DFT results

DFT (r2SCAN) predicts that substitutional Re on the Al site in cubic Ga3AlP4 (space group P-43m, no. 215) (atomically ordered alloy) (remark: the spin is unsure) has a local magnetic moment on the Re atom in charge state -1, within its PAW sphere of 0.40 Bohr magnetons.